First-principles data

Calculations on orthorhombic hafnium oxide [Pbca] (T = 300 K) with r²SCAN yield a median free path (heat carriers) of 41 nm, a median speed (heat carriers) of 2.9 km/s and a median lifetime (heat carriers) of 13 ps.
With r²SCAN, we obtain for orthorhombic Rb₂Pd₃S₄ [Fmmm] a highest polar longitudinal frequency of 313 cm-1.
Calculations on tetragonal MnGa₂ [P4/mmm] with r²SCAN yield a percent change of axes for 1 percent of volume (a) of 0.40 and a percent change of axes for 1 percent of volume (c) of 0.21.
Calculations on the S 2p core level of Ag4HgGe2S7 [Cc] (reference: 2H-TaS2, in space group 194) with r²SCAN yield a binding energy from the valence band top of 161.44 eV, a binding energy shift of 0.63 eV, an initial state part of the shift of 0.25 eV and a screening part of the shift of 0.38 eV.
Calculations on p-type carriers in orthorhombic Ca₂GeSe₃ [Immm] with r²SCAN + SOC yield a Seebeck coefficient at 600 K (doping 1e+18 per cm³) of 700 μV/K, a Seebeck coefficient at 600 K (doping 1e+19 per cm³) of 502 μV/K, a Seebeck coefficient at 600 K (doping 1e+20 per cm³) of 303 μV/K and a Seebeck coefficient at 600 K (doping 1e+21 per cm³) of 97 μV/K.
Calculations on orthorhombic Ag₂AuPS₄ [Fmm2] with r²SCAN + SOC yield a undoped carriers of each sign (900 K) of 1.6e+16 per cm³.
Calculations on alpha-lithium nitride with r²SCAN yield a strongest infrared line of 432 cm-1, a strongest infrared line's intensity of 1235 km/mol, a total infrared intensity of 2163 km/mol and a highest polar longitudinal frequency of 745 cm-1.
With r²SCAN, we obtain for RbAg3Cd(CN)6 [P312] a largest Pockels coefficient of 0.43 pm/V, a largest n3r of 1.96 pm/V and a largest n3r over the permittivity along the field of 0.41 pm/V.